Simulation summary

1. Ge$_2$SSe (No. 26), two-dimensional (2D) nanosheet, 2 ML: rVV10 average nearest-neighbor distance 2.508 Å, out-of-plane distance between the outermost atoms 8.136 Å, average spacing between adjacent layers 5.501 Å
2. Mg$_6$O$_4$SeS (No. 164): PBEsol D(E) averaged from about 0.4 eV below to about 0.4 eV above E$_F$ 0.047 states/eV per atom
3. SrAlGeH (No. 156), (11$\bar{2}$0) face, film thickness 4.2 Å: optB88-vdW (remark: doubtful: it includes the strain energy of another functional's geometry) surface energy per unit area 0.93 J/m^2
4. MnFe$_2$Ni$_3$ (No. 10): PET-OMat-S (machine-learned potential) (remark: without LO-TO splitting) highest phonon wavenumber at q = 0 (without LO–TO splitting) 277 cm⁻¹
5. L11 NiCu, (11$\bar{2}$0) face, film thickness 8.6 Å: PBEsol surface energy per unit area 2.38 J/m^2
6. ScInO$_3$ (No. 148), (11$\bar{2}$0) face, film thickness 10.7 Å: PBEsol conduction band minimum below the vacuum level 4.03 eV
7. NaAlGe (No. 129), (100) face, film thickness 6.2 Å: PBEsol theoretical VBM–CBM gap 0.00 eV
8. cubic Li$_2$S: PBE ω$_{max}$(Γ) of the simulation cell 498.6 cm⁻¹
9. Si2CGe (Pmm2), O substituting for C, 1 in 8: r2SCAN D(E) averaged from about 0.4 eV below to about 0.4 eV above E$_F$ 0.060 states/eV per atom
10. InAlN$_2$ (No. 122), (110) face, film thickness 6.6 Å: PBE IP 5.24 eV
11. HfSiO$_4$ (No. 216), (110) face, film thickness 11.7 Å: PBE theoretical lowest direct band-gap energy E$_{dir}$ 0.767 eV
12. Ga$_4$Se$_3$S (No. 8), two-dimensional (2D) nanosheet, 2 ML: r2SCAN+D3(BJ) (remark: doubtful) conduction band minimum below the vacuum level 3.62 eV
13. RuPdSi$_4$ (No. 166), point defect $\mathrm{Pd_{Ru}}^{×}$, cell size N$_{atoms}$ = 24: r2SCAN D(E) averaged from about 0.4 eV below to about 0.4 eV above E$_F$ 0.243 states/eV per atom
14. sinoite (Si$_2$N$_2$O), point defect $\mathrm{C_{N}}$, site fraction 1/12: optB88-vdW total magnetic moment per cell 1 Bohr magnetons, largest on-site spin moment 0.578 Bohr magnetons
15. Cd$_3$Hg$_3$SSe$_5$ (No. 156), point defect $\mathrm{S_{Hg}}^{×}$ (site 2 of 3), 36-atom cell, μ$_i$ = μ$_i$(pure element): PET-OMat-S (machine-learned potential) E$_{form}$ 1.84 eV
16. L12 Pt$_3$Cd, (111) face, film thickness 11.5 Å: r2SCAN workfunction 4.99 eV
17. 1T-LiTiS$_2$, (10$\bar{1}$0) face, film thickness 11.7 Å: PBEsol D(E) averaged from about 0.2 eV below to about 0.2 eV above E$_F$ 0.361 states/eV per atom
18. CaZn3Pd2 (Cmmm): PBE E$_f$ -0.54 eV atom⁻¹
19. TaGeSi (Fdd2), (010) surface, 10.9 Å film: PET-OMat-S (machine-learned potential) surface energy per unit area 1.67 J/m^2
20. ZnGeN$_2$ (No. 14), (010) face, film thickness 12.7 Å: PBEsol average nearest-neighbor distance 1.869 Å, slab thickness between the outermost nuclei 11.28 Å, separation of the closest pair of atoms 1.745 Å
21. PbGeO$_3$ (No. 167), point defect $\mathrm{V_{O}}^{×}$, cell size N$_{atoms}$ = 40: PBE theoretical largest energy gap near the Fermi level 0.878 eV, theoretical energy gap between occupied and unoccupied states 0.878 eV [experimental value: PbGeO3 (phase not stated): optical gap 3.94 eV (powder, nanostructure, flower-like microstructures of nanorods 100-300 nm wide, optical absorption edge)]
22. Zn2TiO4 (P4122), Ga substituting for Zn (4-fold site), 1 in 8: LDA+U (remark: doubtful) total magnetic moment per cell 1 Bohr magnetons, largest on-site spin moment 0.436 Bohr magnetons
23. BiSbTe$_3$ (No. 10), point defect $\mathrm{Pb_{Bi}}$, Pb doping level: 25%: PBE+D3(BJ) a 7.477 Å, unit-cell parameter b 4.287 Å, c lattice constant 10.39 Å, doped-site bond distance d$_{avg}$, averaged over the 6 nearest neighbours 3.172 Å, per-atom volume change ΔV/V$_0$ -0.944 %
24. Ga7AlAs8 (Cm), neutral Ga vacancy (site 4 of 5), 32-atom cell, from the pure elements: MACE-MPA-0 (machine-learned potential) E$_{form}$ 2.48 eV